r2SCAN run on tetragonal PbGeSeTe (space group P4/mmm) finished: density = 6.956 g/cm³, mean distance to the nearest neighbour = 3.026 Å, lattice constant a = 4.380 Å, lattice constant c = 6.052 Å, mean distance from the Pb site to its 6 nearest neighbours = 3.073 Å
PBE run on tetragonal SnNiPF (space group P4/mmm) finished: density = 5.416 g/cm³, mean distance to the nearest neighbour = 2.240 Å, lattice constant a = 3.944 Å, lattice constant c = 4.481 Å, mean distance from the Ni site to its 2 nearest neighbours = 2.240 Å
r2SCAN+rVV10 run on trigonal Ge2Sb2Se5 (space group P-3m1) finished: density = 5.811 g/cm³, mean distance to the nearest neighbour = 2.791 Å, lattice constant a = 3.997 Å, lattice constant c = 16.18 Å, mean distance from the Sb site to its 6 nearest neighbours = 2.889 Å
PBEsol run on Co2Pt2PbGe (space group P-6m2) finished: density = 14.21 g/cm³, mean distance to the nearest neighbour = 2.523 Å, lattice constant a = 4.410 Å, lattice constant c = 5.465 Å, mean distance from the Pb site to its 11 nearest neighbours = 2.802 Å
PBE+D3(BJ) run on monoclinic WNbS3Se (space group Cm) finished: density = 6.817 g/cm³, mean distance to the nearest neighbour = 2.438 Å, lattice constant a = 23.91 Å, lattice constant b = 3.264 Å, lattice constant c = 5.660 Å, β of the conventional cell = 94.60 °
PBEsol run on tetragonal Na2FeCdAs2 (space group P-4m2), spins alternating (100) planes finished: density = 4.871 g/cm³, mean distance to the nearest neighbour = 2.757 Å
PBE run on rhombohedral LiCuPO4 (space group R-3) (remark: not the ground state) finished: density = 3.405 g/cm³, mean distance to the nearest neighbour = 1.666 Å, lattice constant a = 4.892 Å, lattice constant c = 23.36 Å, mean distance from the Cu site to its 6 nearest neighbours = 2.136 Å
PBEsol run on trigonal HfSiC2 (space group P3m1) finished: density = 7.387 g/cm³, mean distance to the nearest neighbour = 1.945 Å, lattice constant a = 3.356 Å, lattice constant c = 5.313 Å, mean distance from the Hf site to its 4 nearest neighbours = 2.110 Å
rev-vdW-DF2 run on rhombohedral Pb4SnSe4Te (space group R3m) finished: density = 7.718 g/cm³, mean distance to the nearest neighbour = 3.082 Å, lattice constant a = 4.391 Å, lattice constant c = 53.77 Å, mean distance from the Pb site to its 3 nearest neighbours = 3.087 Å
r2SCAN run on trigonal Ta2TiMoC2 (space group P3m1) finished: density = 11.06 g/cm³, mean distance to the nearest neighbour = 2.158 Å, lattice constant a = 3.076 Å, lattice constant c = 9.703 Å, mean distance from the Ti site to its 3 nearest neighbours = 2.138 Å
PBEsol run on tetragonal RbAgCuBr4 (space group I-4m2) finished: density = 3.991 g/cm³, mean distance to the nearest neighbour = 2.595 Å, lattice constant a = 7.125 Å, lattice constant c = 9.450 Å, mean distance from the Ag site to its 4 nearest neighbours = 2.621 Å
PBE run on antiperovskite Cr3GaN (space group Pm-3m), -3.6% biaxial strain in the (001) plane finished: density = 7.526 g/cm³, mean distance to the nearest neighbour = 2.016 Å, shortest distance from Ga to its first shell of neighbours = 2.605 Å, longest distance from Ga to its first shell of neighbours = 2.681 Å, strain normal to the (001) plane = 1.961 %